Task: estimate the r²SCAN+rVV10 result for the (323) surface of Zn4As2Se [I-42d].
Answer: specific surface energy 0.54 J/m^2

Q: What does r²SCAN+D4 give for the (110) surface of (C16H17ONSe)(C16H17O2N) [P1]?
A: The specific surface energy is 0.10 J/m^2.